First-principles data

rMS-RPBEl predicts that PtZn2Ge (space group P63/mmc) has a density of states within about 0.2 eV of the Fermi level of 0.170 states/eV per atom.